| Compound | Case | Method | Remark | Quadrupole coupling C_Q of ¹⁷O [MHz] |
|---|---|---|---|---|
| amorphous InGaZnO_x (In/Ga/Zn molar ratio 2/3/1) | O atom (bonded to 2 In and 2 Ga at 1.82 to 2.59 Å), no defects, quench #8 | r2SCAN with semicore states | such values missed their lab check; a learned potential made the glass | -4.17 |